First-principles data

Q: What does transition-state theory on rev-vdW-DF2//r2SCAN+rVV10 give for the reaction HfCp(NMe2)3 → C11H22HfN3* + H* (by C-H scission; HfCp(NMe2)3 = (cyclopentadienyl)tris(dimethylamido)hafnium) at a full inhibitor layer of benzotriazole (bound by benzotriazole → C6H5N3*; 2.0 per nm²) on bare W(110) (1.48 nm² cell, gas at 10 Pa) (remark: not checked against measurements; an unconfirmed saddle; with estimated vibrations)?
A: The log10(k/s⁻¹) from the adsorbed state at 250 °C is -0.6.

Q: What does rev-vdW-DF2//r2SCAN+rVV10 give for the ligand transfer F* + Al(CH3)3 → CH3* + AlF(CH3)2, which hands CH3 to a top Hf atom (originally bonded to 6 F) on amorphous form of HfF<sub>4</sub> (1.39 nm² supercell) (remark: not checked against measurements; one site of one small amorphous model)?
A: The adsorption energy E<sub>ads</sub> prior to reaction, with negative values for exothermic adsorption is -1.19 eV, the ΔE<sub>rxn</sub> (separated reactants → separated products) is 0.16 eV, the reaction energy to the adsorbed products, referenced to the separated reactants, excluding desorption is -1.34 eV and the energy change on desorption of the gaseous product is 1.49 eV.

Task: estimate the DLPNO-CCSD(T)/CBS//B3LYP-D4 plus ωB97M-V/SMD solvation result for hydrolysis of the Si–N bond in the silicon nitride cluster model Si(NH<sub>2</sub>)<sub>2</sub>F-NHSiH<sub>3</sub> by water in aqueous solution (1 further explicit water, in pure water, associative path) (remark: this method missed its lab check; the change with temperature is unreliable; ωB97M-V's Si-N barriers are far below those from measured etch rates).
Answer: log10(k<sub>Eyring</sub>/s⁻¹) per bond at 80 °C in pure water -1.0 and log10(k<sub>Eyring</sub>/s⁻¹) per bond at 160 °C in pure water 0.0

Task: estimate the ωB97M-V//ωB97X-D3(BJ) result for the gas-phase dissociative electron attachment e⁻ + Pd(CO)3 → Pd(CO)2⁻ + CO (remark: not checked against measurements).
Answer: thermodynamic threshold (T = 0 K) 0.28 eV

Task: estimate the PBEsol on rescaled r2SCAN geometries result for the bound vacancy–oxygen pair in Rh (Fm-3m, no. 225) (vacancies in thermal equilibrium, O<sub>2</sub> partial pressure of 1 bar, neglecting compound formation) (remark: not checked against measurements).
Answer: log₁₀ solubility of O (O/host atomic ratio) at 100 °C -26.0, log₁₀ solubility of O (O/host atomic ratio) at 400 °C -16.0 and log₁₀ solubility of O (O/host atomic ratio) at 800 °C -11.4

Task: estimate the ωB97M-V//ωB97X-D3(BJ) result for the gas-phase dissociative electron attachment e⁻ + LuBr → Lu + Br⁻ (remark: not checked against measurements; includes a large, rough spin-orbit shift; an atom's spin-orbit lowering may be too small).
Answer: thermodynamic threshold (T = 0 K) 1.62 eV

Q: What does r²SCAN give for the extrinsic stacking fault (ESF) on (111) in Si (Fd-3m, no. 227)?
A: The dilatation normal to the fault plane is 0.035 Å.

Q: What does PW6B95-D3(BJ)//ωB97X-D3(BJ) give for the gas-phase ligand-exchange reaction WOCl<sub>4</sub> + SiH<sub>2</sub>I<sub>2</sub> → WOCl<sub>3</sub>I + SiH<sub>2</sub>ClI (remark: not checked against measurements)?
A: The ΔH<sub>r</sub>(T = 298 K) is -6.4 kJ/mol.

Q: What does r2SCAN-D4//ωB97X-D3(BJ) give for dissociative electron attachment to gas-phase C<sub>2</sub>F<sub>5</sub>CH=CH<sub>2</sub> giving H⁻ + CF<sub>3</sub>CF<sub>2</sub>CHCH (parent molecule: 3,3,4,4,4-pentafluoro-1-butene) (remark: not checked against measurements)?
A: The thermodynamic threshold (T = 0 K) is 3.89 eV.

Q: What does HSE06 (partly with r2SCAN force constants) + T-matrix and Boltzmann transport give for Sn on Al's site in AlSb (F-43m) (charge +1, no free-carrier scattering, 1e20 defects/cm³) (remark: the same calculation in r2SCAN missed its lab check on dopants that give free carriers)?
A: The κ<sub>L</sub> (300 K, defect mass perturbation only) is 36.9 W/m·K.

Task: estimate the LAK on r2SCAN geometries result for an In atom (bonded to 5 O at 2.05 to 2.30 Å) in low-density amorphous InGaZnO<sub>4</sub> (5.24 g/cm³) (pristine, quenched model 2) (remark: such values missed their lab check, which had only other elements; a learned potential made the glass).
Answer: ¹¹⁵In C_Q 252 MHz

Task: estimate the r2SCAN ΔSCF on r2SCAN+rVV10 geometries result for an N atom (in a molecule with no bond to the surface; bonded to H, C and Si; accepting an H bond from O) of intact adsorbed SiH2(NHtBu)2 on amorphous SiO<sub>2</sub> with 4.1 OH groups/nm² (adsorption density 0.69 nm⁻²) (remark: its lab check passed, but had no case like this; one small patch, and a learned potential made the glass; the surface is metastable, as it has a lower form).
Answer: N 1s core-electron binding energy (CEBE) from the adsorbate-free substrate's vacuum level on a scale anchored to one measured line 403.95 eV

Q: What does r2SCAN + T-matrix and Boltzmann transport give for the Mg<sub>Si</sub> defect in beta-N<sub>4</sub>Si<sub>3</sub> (P6<sub>3</sub>/m, no. 176) (neutral defect with 2 unpaired electrons, concentration 1 × 10²⁰ cm⁻³, directionally averaged) (remark: this method missed its lab check; leaves out scattering by the defect's spin or reorientation; this method makes the pure crystal's conductivity far too high; the force constants are rough; sensitive to a small gap between the defect's levels)?
A: The defect-induced thermal resistivity at room temperature is 8.1 m K/kW.

Q: What does RPBE on rescaled rev-vdW-DF2 geometries give for one Ta atom filling a single Si vacancy in the uppermost plane of the Co/Si-terminated CoSi (100) facet (remark: the same calculation in rev-vdW-DF2 missed its lab check on pure metals)?
A: The E<sub>seg</sub> (vs. equivalent site 4.4 Å deep, negative when this site is preferred) is -0.13 eV.

Q: What does r2SCAN with spin–orbit coupling give for B<sub>2</sub>CIr<sub>2</sub>La (I4/mmm, no. 139) (cell and coordinates from the r²SCAN meta-GGA)?
A: The (ρ₀λ)_a, constant mean free path is 11.6 ×10⁻¹⁶ Ω m², the (ρ₀λ)_c, constant mean free path is 20.3 ×10⁻¹⁶ Ω m² and the resistivity times electron mean free path (same λ for all states, from the directional mean of the conductivity) is 13.5 ×10⁻¹⁶ Ω m².

Task: estimate the RPBE result for HfO<sub>2</sub> (P2<sub>1</sub>/c, no. 14) (baddeleyite form with β = 100° and a < b < c, stretched by the same strain in all directions in the (010) plane, thickness unconstrained).
Answer: average biaxial true stress at 0.8% equibiaxial strain 2.35 GPa, average biaxial true stress at 2% equibiaxial strain 5.84 GPa and average biaxial true stress at 4% equibiaxial strain 9.75 GPa